Computed values

DFT (PBEsol) predicts that Ca2CdAsBi in Cmc2_1, no. 36 has an E_f of -0.8 eV per atom.
MACE-MPA-0 (machine-learned potential) predicts that Sr4Sn3O10 in I4/mmm has an E_f of -2.4 eV per atom.